First-principles data

r²SCAN with HSE06 band edges predicts that Ta substituting for Hf (Ta_Hf) in ordered Hf0.5Zr0.5O2 (#2) (atomically ordered alloy) (remark: such peaks were too low in GaN; this method missed its lab check on levels) has an emission peak energy for radiative hole capture in charge state 0 of 3.76 eV.

r²SCAN with HSE06 band edges predicts that Ir on Ga's site in β-Ga2O3 (C2/m) (on the 4i site with 6 O neighbours at a mean 2.00 Å) (remark: such peaks were too low in GaN) has an emission peak energy for radiative hole capture in charge state 0 of 1.71 eV.